Task: estimate the optB88-vdW result for potarite (PdHg) [No. 123].
Answer: ab-plane ρ × λ 14.66 10⁻¹⁶ Ω m² and ρλ figure of merit for c-axis transport 9.222 10⁻¹⁶ Ω m²

Task: estimate the DFT-PBEsol result for Rh<sub>2</sub>NiCu<sub>2</sub>Al<sub>5</sub> [No. 12] (-0.8% uniaxial strain along [010]).
Answer: unit cell dimension a 11.57 Å, unit-cell parameter b 3.975 Å, c lattice constant 6.997 Å, mass density 6.399 g/cm3, avg. NN distance r<sub>NN</sub> 2.451 Å and shortest bond length from Rh to its first coordination sphere 2.503 Å

Q: What does DFT-PBEsol give for Tl<sub>2</sub>SrPbI<sub>6</sub> [No. 12] (-3% biaxial strain in the (001) plane)?
A: The strain energy per atom is 6.828 meV per atom and the average in-plane normal stress (+ tensile, − compressive) is -0.977 GPa.

Task: estimate the DFT-HSE06 result for GeTiSe<sub>4</sub> [No. 65].
Answer: calculated E<sub>gap</sub> 0.00 eV

Task: estimate the DFT-PBEsol result for MnAl [No. 221] (remark: without LO-TO splitting).
Answer: highest Γ-point phonon frequency 347 cm^-1

Task: estimate the GW (G₀W₀@LDA) result for MgTiO<sub>3</sub> [No. 99].
Answer: calculated E<sub>gap</sub> 4.84 eV
When MgTiO3 (geikielite, R-3) is measured, the band gap is 3.7 eV.

Task: estimate the DFT-PBEsol result for cementite-type Ni<sub>3</sub>C (+2.4% uniaxial strain along [001]).
Answer: electronic density of states near the Fermi level (within about 0.4 eV) 0.696 states/eV per atom, strain energy per atom 3.588 meV per atom and uniaxial stress σ (positive in tension) 5.435 GPa

Q: What does HSE03 give for AgCuIn<sub>2</sub>S<sub>4</sub> [No. 82]?
A: The calculated lowest direct band-gap energy E<sub>dir</sub> is 0.964 eV.

Q: What does DFT-PBEsol give for Ge<sub>3</sub>C [No. 12]?
A: The mass density is 5.779 g/cm3, the avg. NN distance r<sub>NN</sub> is 2.010 Å, the unit cell dimension a is 12.60 Å, the unit-cell parameter b is 3.003 Å, the c lattice constant is 7.324 Å and the lattice angle β of the conventional cell is 107.6 deg.

Q: What does DFT-PBEsol give for Li<sub>2</sub>BiPF<sub>12</sub> [No. 2] (remark: without LO-TO splitting)?
A: The highest Γ-point phonon frequency is 822 cm^-1.

Task: estimate the optB88-vdW result for Si [No. 12] (+1.2% uniaxial strain along [100]).
Answer: hole effective mass (harmonic mean over directions) 0.255 m_e
Experimentally, unstrained Si (Fd-3m) has a hole mass of 0.49 m_e (300 K).

Q: What does RPBE give for Ni4GeSi3 [Pm]?
A: The formation energy per atom is -0.38 eV atom⁻¹.

Q: What does PBE+D3(BJ)-ATM give for MgZnAsF [No. 156] (at 4 GPa)?
A: The atomic volume is 18.9 A^3/atom.

Q: What does DFT-PBEsol give for Cu<sub>2</sub>NiAl [No. 216]?
A: The electronic density of states near the Fermi level (within about 0.2 eV) is 0.414 states/eV per atom and the avg. Fermi velocity v<sub>F</sub> is 7.921 10⁵ m/s.

Task: estimate the DFT-PBEsol result for NbNiAl<sub>2</sub> [No. 119] (-1.5% biaxial strain in the (001) plane).
Answer: electronic density of states near the Fermi level (within about 0.2 eV) 0.844 states/eV per atom, strain energy per atom 4.608 meV per atom and average in-plane normal stress (+ tensile, − compressive) -3.457 GPa

Q: What does PBE+D3(BJ) give for MgSn<sub>3</sub>Zn<sub>2</sub>O<sub>6</sub> [No. 6]?
A: The formation energy per atom is -1.41 eV atom⁻¹.